First-principles data

Calculations on the reaction CH4(g) → CH3* + H* (dissociative adsorption; CH3 goes to the Ga rest atom and H to the Ga adatom) at an adatom and the nearest rest atom (bare Ga and bare Ga) on 2×2 Ga adatom structure of clean GaN(0001) (surface supercell of 1.05 nm²) with RPBE//r2SCAN+rVV10 (remark: r2SCAN+rVV10 missed its lab check on barriers) yield a forward reaction barrier from the adsorbed state of 1.33 eV, a ΔE_TS with reactants at infinite separation as reference of 1.63 eV, a backward reaction barrier of 1.77 eV and an overall energy barrier (largest rise from any state to a later one) of 1.63 eV.

With transition-state theory on ωB97M-V//r2SCAN+rVV10, we obtain for H2 adsorbed on amorphous SiO2 with 4.1 OH per nm², carrying the product of O-H* + Ru(dmpd)2 → O-Ru(dmpd)* + Hdmpd (1.45 nm² cell) (remark: not checked against measurements; one patch of a glass that a learned potential made; the precursor's own reaction is doubtful; the slab has a lower form) an Arrhenius activation energy of molecular desorption at 250 °C of 0.51 eV, a log10 of the rate coefficient for molecular desorption in s⁻¹ at 150 °C of 9.4, a log10 of the rate coefficient for molecular desorption in s⁻¹ at 250 °C of 10.6, a log10 of the rate coefficient for molecular desorption in s⁻¹ at 350 °C of 11.4 and a log10 of the rate coefficient for molecular desorption in s⁻¹ at 450 °C of 11.9.

With binary-encounter-Bethe (BEB) theory on Hartree-Fock orbitals with an ωB97M-V threshold, we obtain for gaseous Sb(SH) (name: (sulfanyl)antimony) (remark: not checked against measurements) a total electron-impact ionization cross section Q_ion(50 eV) of 9.16 Å², a total electron-impact ionization cross section Q_ion(70 eV) of 8.93 Å², a total electron-impact ionization cross section Q_ion(100 eV) of 8.10 Å², a total electron-impact ionization cross section Q_ion(200 eV) of 5.81 Å², a total electron-impact ionization cross section Q_ion(500 eV) of 3.16 Å² and a total electron-impact ionization cross section Q_ion(1000 eV) of 1.85 Å².

Calculations on a Cl atom (bonded to Hf; one of 4 alike) of intact adsorbed HfCl4 on Si(100)-(2×1), with one F on each dimer atom (coverage 0.85 per nm²) with r2SCAN ΔSCF on r2SCAN+rVV10 geometries (remark: its lab check passed, but had no case like this; at best metastable, as a reacted form is lower) yield a Cl 2p3/2 core-electron binding energy (CEBE) from the adsorbate-free substrate's vacuum level on a scale anchored to one measured line of 205.00 eV.

With r2SCAN+rVV10, we obtain for an m-HfO2 (111) slab in vacuum (P21/c, 2 cation layers) (clean slab with optimized in-plane lattice vectors, areas as cleaved) (remark: not checked against measurements; the film left that phase as it relaxed, and what it became depends on the search) a lower principal in-plane strain from the bulk's lattice (positive if tensile) of -14.32 %, a higher principal in-plane strain from the bulk's lattice (positive if tensile) of -5.06 % and an energy gained by relaxing the in-plane lattice of 397.9 meV per cation.

Calculations on SiI3 adsorbed on the Cu(111) surface with r2SCAN+rVV10//rev-vdW-DF2 (remark: the same calculation in rev-vdW-DF2 missed its lab check; some starts fell apart, so it may be short-lived) yield a formation energy taking HI(g), SiH4(g) and H2(g) as reference states of -4.09 eV.

With transition-state theory on r2SCAN+rVV10, we obtain for HfCl4 adsorbed on a full inhibitor layer of isopropanol (bound by iPrOH → C3H7O* + ½ H2; 3.8 per nm²) on clean ruthenium (0001) surface (supercell area of 1.57 nm²) (remark: not checked against measurements; it binds more strongly between the inhibitors; rates may be too high at low temperature; with estimated vibrations) a log10 of the rate coefficient for molecular desorption in s⁻¹ at 150 °C of 12.5.

Calculations on the step HF* + O* → OH* + F* on the (0001) facet of Co with harmonic transition-state theory on rev-vdW-DF2 (remark: this method missed its lab check on barriers; a lower minimum lies just before the saddle) yield a base-10 logarithm of the per-site forward rate constant in s⁻¹ at 200 °C and unit coverages of 13.0, a base-10 logarithm of the per-site forward rate constant in s⁻¹ at 300 °C and unit coverages of 12.9 and a base-10 logarithm of the per-site forward rate constant in s⁻¹ at 400 °C and unit coverages of 12.6.

With HSE06, we obtain for a substitutional carbon impurity at the oxygen site (C_O) in β-Ga2O3 (space group #12) (charge +3, spin 1/2, on the O site with 3 Ga at a mean 1.91 Å, about C1 symmetry, nucleus: Ga with 5 O at 1.88 to 2.04 Å, 2.48 Å from the atom with the most spin) (remark: this charge is never the stable one; the isotropic part lacks core polarization) a ⁶⁹Ga principal hyperfine coupling constant (smallest in magnitude) of -17.1 MHz, an intermediate-magnitude principal value of the ⁶⁹Ga hyperfine tensor of -37.8 MHz and a largest-magnitude principal value of the ⁶⁹Ga hyperfine tensor of -40.2 MHz.

Calculations on an In atom (bonded to 5 O; 3.34 Å from the defect) at interstitial H (charge -1; as H on metal; nearest metals In at 1.9 Å, In at 2.3 Å, Ga at 3.2 Å, In at 3.2 Å and In at 3.3 Å) in a-InGaZnO4 at a low density of 5.53 g/cm³ with r2SCAN (remark: not checked against measurements; a learned potential made the glass; usually not the lowest form at this charge; without the cell's charged background, about 0.2 eV higher per unit of positive charge; with the core hole its sign may differ) yield an initial-state In 1s core-level binding energy shift relative to the In average in the defect-free film of -0.04 eV and an initial-state In 1s core-level shift (CLS) from the same atom's binding energy in the pristine structure of -0.05 eV.

With r2SCAN+rVV10, we obtain for polar orthorhombic (Pca21) Hf0.5Zr0.5O2 with Sc on 6.25% of the cation sites and compensating vacancies on 1.56% of the O sites (biaxially strained (0%) (111) film, one Hf15Zr15Sc2O63 special quasi-random supercell, monodomain state, direction 1 the long axis and direction 3 the polar axis, with P measured from fluorite) (remark: not checked against measurements) a C11 of 381 GPa, a C22 of 394 GPa, a C33 of 393 GPa, a C23 of 131 GPa, a C13 of 116 GPa and a C12 of 152 GPa.

With B2GP-PLYP-D3(BJ)//ωB97X-D3(BJ), we obtain for dissociative ionization of gaseous SiF(NH2)3 to SiF(NH2)2⁺ + NH2 + 2e⁻ by electron impact (remark: not checked against measurements) a thermodynamic threshold energy at 0 K of 11.13 eV.